Computed values

ωB97M-V without VV10//ωB97X-D3(BJ) gives gaseous MoO2(NMe2)2 (name: bis(dimethylamido)dioxomolybdenum) (remark: not checked against measurements) a mean static electronic polarisability of 17.6 Å3.
ωB97M-V without VV10//ωB97X-D3(BJ) gives gaseous InHBr2 (name: dibromohydridoindium) (remark: not checked against measurements) a mean static electronic polarisability of 12.0 Å3.
ωB97M-V without VV10//ωB97X-D3(BJ) predicts that gaseous NbF5(NH3) (name: amminepentafluoroniobium) (remark: not checked against measurements) has a mean static electronic polarisability of 7.99 Å3.
ωB97M-V without VV10//ωB97X-D3(BJ) predicts that gaseous Bi(NMe2) (name: (dimethylamido)bismuth) (remark: not checked against measurements; a ground state's spin is unsure) has a mean static electronic polarisability of 13.2 Å3.
ωB97M-V without VV10//ωB97X-D3(BJ) gives gaseous SiH(SiH3)2 (name: hydridobis(silyl)silicon) (remark: not checked against measurements) a mean static electronic polarisability of 14.4 Å3.
ωB97M-V without VV10//ωB97X-D3(BJ) predicts that gaseous NiCl2(py) (name: dichloro(pyridine)nickel) (remark: not checked against measurements) has a mean static electronic polarisability of 17.7 Å3.
ωB97M-V without VV10//ωB97X-D3(BJ) gives gaseous CBrI3 (name: bromotriiodomethane) (remark: not checked against measurements) a mean static electronic polarisability of 20.0 Å3.
ωB97M-V without VV10//ωB97X-D3(BJ) predicts that gaseous SiMeEt (name: ethyl(methyl)silicon) (remark: not checked against measurements) has a mean static electronic polarisability of 11.1 Å3.
ωB97M-V without VV10//ωB97X-D3(BJ) gives gaseous Fe(PF3)3 (name: tris(trifluorophosphine)iron) (remark: not checked against measurements) a mean static electronic polarisability of 15.3 Å3.
ωB97M-V without VV10//ωB97X-D3(BJ) gives gaseous LaF3 (name: lanthanum trifluoride) (remark: not checked against measurements) a mean static electronic polarisability of 5.29 Å3.
ωB97M-V without VV10//ωB97X-D3(BJ) predicts that gaseous ZrCl4(PMe3) (name: tetrachloro(trimethylphosphine)zirconium) (remark: not checked against measurements) has a mean static electronic polarisability of 24.1 Å3.
ωB97M-V without VV10//ωB97X-D3(BJ) gives gaseous Sn(nBu)Cl3 (name: butyltrichlorotin) (remark: not checked against measurements) a mean static electronic polarisability of 19.3 Å3.
ωB97M-V without VV10//ωB97X-D3(BJ) gives gaseous PtO(OH) (name: hydroxooxoplatinum) (remark: not checked against measurements) a mean static electronic polarisability of 6.73 Å3.
ωB97M-V without VV10//ωB97X-D3(BJ) gives gaseous Zr(CH2tBu)Cl3 (name: trichloro(neopentyl)zirconium) (remark: not checked against measurements) a mean static electronic polarisability of 21.7 Å3.
ωB97M-V without VV10//ωB97X-D3(BJ) gives gaseous RuCpEt (name: (cyclopentadienyl)(ethyl)ruthenium) (remark: not checked against measurements) a mean static electronic polarisability of 16.7 Å3.
ωB97M-V without VV10//ωB97X-D3(BJ) predicts that gaseous OsMe (name: methylosmium) (remark: not checked against measurements) has a mean static electronic polarisability of 10.6 Å3.
ωB97M-V without VV10//ωB97X-D3(BJ) predicts that gaseous SH(OEt) (name: ethoxohydridosulfur) (remark: not checked against measurements) has a mean static electronic polarisability of 8.06 Å3.
ωB97M-V without VV10//ωB97X-D3(BJ) gives gaseous HfCl2(OtBu) (name: (tert-butoxo)dichlorohafnium) (remark: not checked against measurements) a mean static electronic polarisability of 19.0 Å3.
ωB97M-V without VV10//ωB97X-D3(BJ) gives gaseous WOCl4(SMe2) (name: tetrachloro(dimethyl sulfide)oxotungsten) (remark: not checked against measurements) a mean static electronic polarisability of 22.5 Å3.
ωB97M-V without VV10//ωB97X-D3(BJ) predicts that gaseous AsI3 (name: arsenic triiodide) (remark: not checked against measurements) has a mean static electronic polarisability of 21.1 Å3.
ωB97M-V without VV10//ωB97X-D3(BJ) predicts that gaseous Ta(NH2)2 (name: diamidotantalum) (remark: not checked against measurements) has a mean static electronic polarisability of 13.3 Å3.
ωB97M-V without VV10//ωB97X-D3(BJ) gives gaseous nPr (name: propyl radical) (remark: not checked against measurements) a mean static electronic polarisability of 6.06 Å3.
ωB97M-V without VV10//ωB97X-D3(BJ) gives gaseous Ru(NH2) (name: amidoruthenium) (remark: not checked against measurements) a mean static electronic polarisability of 8.20 Å3.
ωB97M-V without VV10//ωB97X-D3(BJ) predicts that gaseous VCp2 (name: bis(cyclopentadienyl)vanadium) (remark: not checked against measurements) has a mean static electronic polarisability of 19.0 Å3.